First-principles data

Q: What does PBE+D3(BJ) give for a neutral zirconium self-interstitial in trigonal HfZrSe4 (#164) (24-atom cell)?
A: The maximum host-atom displacement Δr_max is 0.121 Å.

Q: What does PBE give for a neutral interstitial oxygen atom in orthorhombic CrMoCN (#25) (32-atom cell)?
A: The maximum host-atom displacement Δr_max is 0.595 Å.

Task: estimate the PBEsol result for a neutral O interstitial in Zr2CN (R-3m) (28-atom cell).
Answer: maximum host-atom displacement Δr_max 0.270 Å

Task: estimate the PBEsol result for a neutral F interstitial in RbKAl2F8 (Cmmm) (24-atom cell).
Answer: maximum host-atom displacement Δr_max 1.307 Å

Q: What does PBEsol give for a neutral phosphorus self-interstitial in rhombohedral Ga2PAs (#160) (32-atom cell)?
A: The maximum host-atom displacement Δr_max is 0.921 Å.

Q: What does PBEsol give for a neutral B interstitial in YRh2 (Fd-3m) (24-atom cell)?
A: The maximum host-atom displacement Δr_max is 0.629 Å.

Q: What does PBEsol give for a neutral nitrogen self-interstitial in hexagonal ScInN2 (#187) (32-atom cell)?
A: The maximum host-atom displacement Δr_max is 0.177 Å.

Q: What does PBEsol give for a neutral hydrogen self-interstitial in monoclinic LaYH2O4 (#6) (32-atom cell)?
A: The maximum host-atom displacement Δr_max is 0.150 Å.

Q: What does PBEsol give for a neutral interstitial boron atom in NiAs-type nickel(II) telluride (#194) (under +0.5% of biaxial strain in the (0001) plane, 32-atom cell)?
A: The maximum host-atom displacement Δr_max is 1.020 Å.

Task: estimate the r2SCAN result for a neutral phosphorus self-interstitial in tetragonal B2PAs (#115) (32-atom cell).
Answer: maximum host-atom displacement Δr_max 0.976 Å

Q: What does r2SCAN give for a neutral interstitial carbon atom in cubic lutetium dihydride (24-atom cell)?
A: The maximum host-atom displacement Δr_max is 0.160 Å.

Q: What does PBE give for a neutral sulfur self-interstitial in cubic cobalt antimony sulfide (#198) (24-atom cell)?
A: The maximum host-atom displacement Δr_max is 1.508 Å.

Task: estimate the r2SCAN result for a neutral Li interstitial in IrWO5 (Amm2) (28-atom cell).
Answer: maximum host-atom displacement Δr_max 1.097 Å

Q: What does PBE give for a neutral vacancy on the oxygen sublattice (site 2 of 6) in monoclinic tungsten trioxide (#14) (32-atom cell)?
A: The maximum host-atom displacement Δr_max is 0.379 Å.

Q: What does PBEsol give for a neutral H interstitial in NiO (R-3m) (28-atom cell)?
A: The maximum host-atom displacement Δr_max is 0.283 Å.

Q: What does PBEsol give for a neutral nickel self-interstitial in hexagonal NiMoP2 (#194) (32-atom cell)?
A: The maximum host-atom displacement Δr_max is 0.224 Å.

Q: What does r2SCAN give for a neutral interstitial lithium atom in fluorite-type strontium fluoride (24-atom cell)?
A: The maximum host-atom displacement Δr_max is 0.155 Å.

Q: What does r2SCAN give for a neutral gallium self-interstitial in trigonal GaAl2As3 (#156) (24-atom cell)?
A: The maximum host-atom displacement Δr_max is 0.185 Å.

Task: estimate the PBEsol result for a neutral sulfur self-interstitial in monoclinic Mg6SeSTe4 (#12) (36-atom cell).
Answer: maximum host-atom displacement Δr_max 0.993 Å

Q: What does PBEsol give for a neutral vacancy on the nitrogen sublattice (next to 1 Al) in orthorhombic In2AlN3 (#44) (30-atom cell)?
A: The maximum host-atom displacement Δr_max is 0.210 Å.

Task: estimate the PBEsol result for a neutral Fe interstitial in Ba2FeNbO6 (P4/mmm) (30-atom cell) (remark: not the ground state).
Answer: maximum host-atom displacement Δr_max 0.498 Å

Task: estimate the PBEsol result for a neutral N interstitial in PdNiSi2 (Pmn21) (32-atom cell).
Answer: maximum host-atom displacement Δr_max 0.762 Å

Q: What does LDA give for a neutral interstitial hydrogen atom in tetragonal Fe2Co3Ni3 (#115) (32-atom cell)?
A: The maximum host-atom displacement Δr_max is 0.060 Å.

Task: estimate the PBEsol result for a neutral O interstitial in GaAlO3 (R3) (40-atom cell).
Answer: maximum host-atom displacement Δr_max 1.133 Å